Computed values

formula, space group, case, method, remark, result
orthorhombic VAu2BaSe4, I222, ferromagnetic order, PBEsol, -, density of states within about 0.4 eV of the Fermi level 0.343 states/eV per atom; spin polarisation near the Fermi level 87.21 %; largest spin moment on one atom 1.030 μB
orthorhombic Ta6CN5, Amm2, -, r2SCAN, -, density of states within about 0.4 eV of the Fermi level 0.126 states/eV per atom
hexagonal Al2Cr4SiC, P-6m2, -, PBEsol, -, density of states within about 0.4 eV of the Fermi level 0.907 states/eV per atom; spin polarisation near the Fermi level 5.01 %; largest spin moment on one atom 0.771 μB
monoclinic Mn2TaS6, C2/m, ferromagnetic order, r2SCAN+D3(BJ), -, density of states within about 0.4 eV of the Fermi level 0.442 states/eV per atom; spin polarisation near the Fermi level -19.57 %; largest spin moment on one atom 2.884 μB
triclinic Pb2AgCu3Te6, P1, "ε_[001] = -1.5%, uniaxial", r2SCAN, -, "density of states within about 0.4 eV of the Fermi level 0.492 states/eV per atom; energy relative to the unstrained cell 0.848 meV/atom; uniaxial stress, positive in tension -0.592 GPa"
rhombohedral Sn3Si4Ge7, R3m, ordered R3m structure with 29% unlike-atom pairs, r2SCAN, -, density of states within about 0.4 eV of the Fermi level 0.052 states/eV per atom
orthorhombic Ir3CoLa2B4C2, C222, -, r2SCAN, -, density of states within about 0.4 eV of the Fermi level 0.534 states/eV per atom
monoclinic Au2MgSiS2TeSe, Cc, -, r2SCAN, -, density of states within about 0.4 eV of the Fermi level 0.276 states/eV per atom
triclinic ordered Zr0.5Ti1.5B, P1, ordered P1 structure with 41% unlike-atom pairs, PBEsol, -, density of states within about 0.4 eV of the Fermi level 0.799 states/eV per atom; energy relative to the Cm order -4.050 meV/atom
Zr2CrMnCo2, Cmcm, "+3% biaxial strain in the (100) plane, other dimensions held", HSEsol, -, density of states within about 0.4 eV of the Fermi level 0.378 states/eV per atom; spin polarisation near the Fermi level 13.04 %; largest spin moment on one atom 3.453 μB
monoclinic Ti3B2O, C2/m, -, HSE06, -, density of states within about 0.4 eV of the Fermi level 0.186 states/eV per atom
orthorhombic Cr2IrSbO8, Cmmm, "ε_[001] = -1.5%, uniaxial", r2SCAN, doubtful, "density of states within about 0.4 eV of the Fermi level 0.211 states/eV per atom; spin polarisation near the Fermi level 85.96 %; largest spin moment on one atom 2.633 μB; energy relative to the unstrained cell 3.139 meV/atom; uniaxial stress, positive in tension -6.180 GPa"
monoclinic InAg6Ni3Sb, Cm, -, PBEsol, -, density of states within about 0.4 eV of the Fermi level 0.520 states/eV per atom
monoclinic SnNbHf2S8, P2/m, "ε_[001] = -2%, uniaxial", optB88-vdW, -, density of states within about 0.4 eV of the Fermi level 0.282 states/eV per atom
monoclinic Ta3V2Si4, P21/c, -, r2SCAN+SOC, -, density of states within about 0.4 eV of the Fermi level 0.593 states/eV per atom
monoclinic Au4Y4SiGe3, Cm, under biaxial strain of +2.4% in the (010) plane, r2SCAN, -, "density of states within about 0.4 eV of the Fermi level 0.364 states/eV per atom; energy relative to the unstrained cell 10.57 meV/atom; mean in-plane stress, positive in tension 3.265 GPa"
tetragonal Mn2BaPSb, I4mm, ferromagnetic order, MVS, -, density of states within about 0.4 eV of the Fermi level 0.715 states/eV per atom; spin polarisation near the Fermi level -2.14 %; largest spin moment on one atom 3.245 μB
monoclinic Mo3CrV8, C2/m, under biaxial strain of +1% in the (100) plane, r2SCAN, -, "density of states within about 0.4 eV of the Fermi level 1.157 states/eV per atom; energy relative to the unstrained cell 2.897 meV/atom; mean in-plane stress, positive in tension 2.951 GPa"
tetragonal AuNiCr2, P4/mmm, -, HSE03, -, density of states within about 0.4 eV of the Fermi level 0.557 states/eV per atom; spin polarisation near the Fermi level -15.70 %; largest spin moment on one atom 3.507 μB
tetragonal Al3Ni2Cr, P4/mmm, under biaxial strain of -1% in the (001) plane, r2SCAN, not the ground state, "density of states within about 0.4 eV of the Fermi level 0.489 states/eV per atom; largest spin moment on one atom 2.757 μB; energy relative to the unstrained cell 1.097 meV/atom; mean in-plane stress, positive in tension -1.713 GPa"
trigonal Mo3NbSe3Te5, P3m1, -, r2SCAN, -, density of states within about 0.4 eV of the Fermi level 0.285 states/eV per atom
Pt5Ga3, Pbam, -, r2SCAN, -, density of states within about 0.4 eV of the Fermi level 0.279 states/eV per atom
orthorhombic Mo5CrTa6, Immm, "under biaxial strain of +3% in the (010) plane, other dimensions fixed", HSE06, -, "density of states within about 0.4 eV of the Fermi level 0.738 states/eV per atom; energy relative to the unstrained cell 46.83 meV/atom; mean in-plane stress, positive in tension 14.41 GPa"
monoclinic Ni3CoCa2, C2/m, -, HSE06, -, density of states within about 0.4 eV of the Fermi level 0.324 states/eV per atom; spin polarisation near the Fermi level -19.46 %; largest spin moment on one atom 1.912 μB
trigonal ordered Zr0.5Hf0.5N, P3m1, in the ZrTiN2 lattice, LAK, -, density of states within about 0.4 eV of the Fermi level 0.261 states/eV per atom
rhombohedral PbSi7C3Ge5, R3m, at p = 8 GPa, GFN1-xTB (tight binding), -, density of states within about 0.4 eV of the Fermi level 0.108 states/eV per atom
Mg3Y3RhCuZn, P-62m, -, GAM, -, density of states within about 0.4 eV of the Fermi level 0.722 states/eV per atom
AgGa5, I4/mcm, -, r2SCAN, -, density of states within about 0.4 eV of the Fermi level 0.305 states/eV per atom
Al2Ga2N2PAs, Pm, -, TM, -, density of states within about 0.4 eV of the Fermi level 0.092 states/eV per atom
orthorhombic In4Al3N4P3, Imm2, -, r2SCAN+rVV10, -, density of states within about 0.4 eV of the Fermi level 0.057 states/eV per atom
Ta2RuCo, P4/mmm, at 4 GPa, WC, -, density of states within about 0.4 eV of the Fermi level 0.925 states/eV per atom; largest spin moment on one atom 1.142 μB
monoclinic La6SbBi5, C2/m, -, vdW-DF, -, density of states within about 0.4 eV of the Fermi level 0.192 states/eV per atom